crystal	space group	case	functional	result
AlCuMg2Se4	I-42m, No. 121	(100) plane strained biaxially by -3%	DFT-PBEsol	energy relative to the unstrained cell 7.987 meV/atom; mean in-plane stress, positive in tension -1.840 GPa
HfNi6Sb	P4/mmm, No. 123	-	DFT-r2SCAN	density of states within about 0.2 eV of the Fermi level 0.464 states/eV per atom
Y2GeS	R-3m	-	HSEsol	volume 22.8 Å³/atom
Hf2ZrS2Se4	C2/m	-1% biaxial strain in the (001) plane	DD-RSH-CAM	computed band gap 1.26 eV
InSr4Zn	P4/mmm, No. 123	uniaxial strain ∥ [001]: -1.2%	DFT-HSE06	computed band gap 0.00 eV
ordered Cs0.75Rb0.25CN	Fmm2, No. 42	-	MACE-MPA-0 (machine-learned potential)	highest zone-centre vibration of the computed cell 2127 cm⁻¹; energy of mixing from RbCN and CsCN in the Pmmn structure 3.119 meV/atom
Pt5SiP	P4/mmm	-	r²SCAN+rVV10	density of states within about 0.2 eV of the Fermi level 0.385 states/eV per atom
Ca2AlTaO6	Fm-3m	on the lattice of Sr2AlTaO6	DD-RSH-CAM	computed smallest direct gap 6.328 eV